{"formula": "orthorhombic B4P2AsSb", "sg": "Pmm2, #25", "case": "Ga_B defect (next to 2 P and 2 Sb), 1-in-16 replacement", "xc": "hybrid DFT (HSE06)", "ΔE_sub [eV]": 1.33}
{"formula": "cubic FePd7", "sg": "Fm-3m, #225", "case": "Ni_Fe defect, 1-in-4 replacement", "xc": "r2SCAN+rVV10", "remark": "doubtful: it includes the strain energy of another functional's geometry", "ΔE_sub [eV]": 0.68}
{"formula": "beta-Nb2C", "case": "La_Nb defect, 1-in-18 replacement", "xc": "rev-vdW-DF2", "remark": "doubtful: it includes the strain energy of another functional's geometry", "ΔE_sub [eV]": 3.60}
{"formula": "trigonal MgZn5Se4Te2", "sg": "P31m, #157", "case": "As_Se defect (site 1 of 2), 1-in-12 replacement", "xc": "r2SCAN+D4", "ΔE_sub [eV]": 2.32}